Simulation summary

amorphous InGaZnO4 (cooled at 270 K/ps), Ga atom (bonded to 4 O; 3.48 Å from the defect) at an O vacancy holding one H (charge -1; as H on metal; the missing O was bonded to 2 In and 1 Ga; nearest metals Zn at 1.7 Å, In at 2.0 Å, In at 2.5 Å, Zn at 3.0 Å and Ga at 3.5 Å) / r2SCAN meta-GGA (remark: not checked against measurements; a learned potential made the glass; it may ionize in a larger cell; metals trap two of the electrons, and in HSE06 such forms are almost never as stable as charge +1; without the cell's charged background, about 0.2 eV higher per unit of positive charge; with the core hole its sign may differ) / initial-state gallium 1s core-electron binding energy minus its mean value in the film without defects: -0.04 eV / initial-state Ga 1s core-level binding energy shift relative to the same atom in the defect-free structure: -0.04 eV